First-principles data

Compound  System  Theory  Remark  Result
reaction [Zn(H₂O)₆]²⁺ + C₆H₄NO₂⁻ ⇌ [Zn(C₆H₄NO₂)(H₂O)₄]⁺ + 2 H₂O in aqueous solution  ligand, in any protonation state: picolinate  r2SCAN-D4/SMD//B3LYP-D4 with no outer waters  the same calculation in ωB97M-V/SMD missed its lab check; the method's mean absolute error on like measurements is 8.8 log units  base-10 logarithm of the binding constant K at 25 °C 11.8
beta-N₄Si₃  Au-on-Si substitution, net spin 1 μB at charge 0 and 0 μB at charge -1  DD-r2SCAN  the spin is unsure  (0/-1) defect level above the top of the valence band 1.75 eV; (0/-1) defect level below the bottom of the conduction band 5.20 eV
layered hexagonal (held flat) Zn0.67Mg0.33O with uncompensated vacancies on 6.25% of the O sites  stress-free, one quasi-random Zn32Mg16O45 cell  HSE06 on r2SCAN+rVV10 geometries  this method missed its lab check  calculated band gap Eg (counting any defect levels) 2.72 eV
5-atom Al cluster on CH₃-terminated Si(111), with one CH₃ per top-layer Si atom  unreacted with the surface  PBEsol  the same calculation in r2SCAN+rVV10 missed its lab check; may include a change of the surface itself  energy of the heaped or upright form less the flat-lying form -0.06 eV
gas-phase dissociation InMe(NH2) → In(NH2) + CH3  -  ωB97M-V//ωB97X-D3(BJ)  not checked against measurements  0 K bond dissociation energy 0.82 eV
cation-terminated In₀.₅Ga₀.₅As(001) capped with Al₂O₃  O atom (bonded to 1 Al at 1.77 Å and 1 Ga at 1.80 Å with an angle of 116°; 1.8 Å from the defect's centre; 0.1 Å into the amorphous Al2O3 from the interface) at a Ga dangling bond (backed by two As and one O) (charge +1; 0.9 Å into the In0.5Ga0.5As from the interface) in a stack  PBEsol ΔSCF on HSE06 geometries  atoms' shifts narrowly missed their lab check; one small model of the interface; the alloy is an ordered stand-in  O 1s binding energy shift with respect to the same atom without the defect 0.66 eV; O 1s initial-state shift referenced to the same atom without the defect 0.78 eV; O 1s ΔBE, final-state part (with defect minus without, same atom) -0.12 eV
low-density amorphous InGaZnO₄ (4.75 g/cm³)  O atom (bonded to 1 In, 1 Ga and 1 Zn at 1.85 to 2.09 Å), defect-free, quenched sample 6  r2SCAN with semicore states  such values missed their lab check; a learned potential made the glass; the sign means little, as η is near 1  C_Q (e²qQ/h) of ¹⁷O -4.02 MHz
rutile TiO2 with 2 Al for Ti and 1 O vacancy in 8 formula units  lowest arrangement found, (110) film at +2% biaxial strain, space group Cm, the ideal rutile cell's axes a ≤ b, single domain at 0 K and fixed strain  PBEsol  the same calculation in r2SCAN+rVV10 missed its lab check; the cell is polar, so this may be a frozen ferroelectric's response; r2SCAN+rVV10 missed a lab check of how strain shifts anatase's soft mode; undoped rutile TiO2 comes out much too soft  induced OOP polarization at 1 MV/cm (dielectrically softer sense) 4.06 μC/cm2; energy stored per unit volume at a through-thickness field of 1 MV/cm of the softer polarity 2.18 J/cm³